Simulation summary

When the (100) surface of ZrLi in P4/nmm (4.5 Å film) is calculated with GGA-PBE, the work function Φ is 3.32 eV.
When a (010)-oriented surface of MoO5W in Amm2, orthorhombic (7.5 Å thick layer) is calculated with vdW-DF2, the work function Φ is 4.45 eV.
We ran PBE0@PBE on a 2D sheet of CdPbTe2 in R3m, rhombohedral (thickness of 2 layers) and found that its ionization potential (IP) is 6.04 eV.
We ran r²SCAN+rVV10 on a (001)-oriented surface of diamond-cubic germanium (slab thickness 5.7 Å, H-passivated) and found that its electron affinity χ is 3.06 eV.
We ran optB86b-vdW on a (001)-oriented surface of Si6TaW2 in Fmmm, orthorhombic (20.7 Å thick layer) and found that its work function Φ is 4.59 eV.
We ran GGA-PBE on ZrTi4N5 in R-3m (remark: doubtful: it includes the strain energy of another functional's geometry) and found that its formation energy per atom is -1.75 eV atom⁻¹.
We ran GGA-PBE on W substituting for V in TiVSi2 in Pmmm (25% W) and found that its average DOS within approximately ±0.4 eV of the Fermi level is 0.660 states/eV per atom.
Experimentally, InAs (F-43m) has an ionisation energy of 5.42 eV. We ran RPBE on a (10-10)-oriented surface of wurtzite indium monoarsenide in P63mc, hexagonal (7.6 Å thick layer) and found that its ionization potential (IP) is 4.76 eV.